When interstitial H in amorphous In-Si-O with an In/Si atomic ratio of 5/1 is calculated with HSE06 (relaxed in HSE06) (remark: a learned potential made the glass; not checked against measurements; the RPA puts such levels lower in energy; some of its traps are shallow in r2SCAN, and may ionise in a larger cell), the σ over samples of E(+1/-1), each charge state at its most stable site is 0.10 eV.

When oxygen vacancy in amorphous Ga–Zn–O (Ga:Zn = 1:5) is calculated with DFT (r2SCAN) (remark: a learned potential made the glass; not checked against measurements; the RPA puts such levels lower in energy), the σ over samples of E(+2/0), each charge state at its most stable site is 0.16 eV.

We ran hybrid DFT (HSE06) on oxygen vacancy (V_O) in amorphous indium gallium zinc oxide with In:Ga:Zn = 2:1:1 (remark: a learned potential made the glass; not checked against measurements; the RPA puts such levels lower in energy) and found that its σ over samples of E(+2/0), each charge state at its most stable site is 0.16 eV.